Calculated properties

| Compound | Space group | System | Theory | Remark | top zone-centre optical mode [cm⁻¹] |
|---|---|---|---|---|---|
| TaNbP₂ | C2, no. 5 | - | PET-OMat-S+D3(BJ) (machine-learned potential) | without LO-TO splitting | 422 |
| Al2NP | P-3m1 | - | rVV10 | without LO-TO splitting | 798 |
| Zn₃S₂Se | I-4m2, no. 119 | - | PBE+D4+U | without LO-TO splitting | 324 |
| Mo₄SSe₄Te₃ | P3m1, no. 156 | biaxial ε∥ = +2%, (0001) plane | PET-OMat-S+D3(BJ) (machine-learned potential) | without LO-TO splitting | 408 |
| LiBeSb | P6₃mc, no. 186 | - | PET-OMAD-S (machine-learned potential) | without LO-TO splitting | 454 |
| Na2HgO2 | I4/mmm | +1.2% shear strain between [100] and [001] | PBE | without LO-TO splitting | 596 |
| In4Ga3AlN8 | Pm | - | PET-OMAD-S (machine-learned potential) | without LO-TO splitting | 692 |
| InGaPAs | P3m1, no. 156 | - | PBEsol | without LO-TO splitting | 317 |
| Au₄Li | R-3m, no. 166 | - | PET-MAD-S 1.6 (machine-learned potential) | without LO-TO splitting | 408 |
| Hf₃Zr₃WN₇ | I4mm, no. 107 | - | PET-OMAD-S (machine-learned potential) | without LO-TO splitting | 618 |
| CuAlTi₂O₆ | R3, no. 146 | uniaxial ε_[1-100] = -3%, ε⊥ = 0 | PBE | without LO-TO splitting | 721 |
| HfPt₃Se₈ | C2/m, no. 12 | - | PBE+D3(BJ) | without LO-TO splitting | 222 |